- Sr2Ag4ZnGa3 (P-4m2, #115): r2SCAN meta-GGA absorption of a small sphere in water (400 to 700 nm) 29 μm²/μm³, absorption of a small sphere in water (700 to 1350 nm) 3.8 μm²/μm³